r2SCAN run on Ca2Si5N8 in Cc (remark: signs depend on the cell's orientation) finished: piezoelectric charge coefficient d31 = 0.3 pC/N, piezoelectric charge coefficient d32 = -0.3 pC/N, piezoelectric charge coefficient d33 = -1.0 pC/N, piezoelectric charge coefficient d35 = -0.8 pC/N